{"compound": "vanadium tungsten silicide (V7W3Si6)", "space_group": "P-62m", "method": "r²SCAN, from the Fermi surface", "mean plasma energy ħω_p [eV]": 2.48}
{"compound": "calcium lanthanum platinum germanide (CaLa2PtGe2)", "space_group": "P2_1/m", "method": "r²SCAN, from the Fermi surface", "mean plasma energy ħω_p [eV]": 1.10}